Simulation summary

[optB86b-vdW] a parallel bilayer of CdI2-type ZnBr2 in AbC BcA stacking, sites lettered from the bottom, anions in capitals (remark: not checked against measurements): frequency of the shearing vibration between rigid layers = 13.1 cm^-1, interlayer breathing mode frequency in the rigid-layer approximation = 28.7 cm^-1